{"formula": "KLiTeBr4Cl2", "sg": "C2", "xc": "HSE06", "E_f [eV per atom]": -1.1}
{"formula": "Zn3CdHg2S6", "sg": "P1", "xc": "MACE-MPA-0 (machine-learned potential)", "E_f [eV per atom]": -0.6}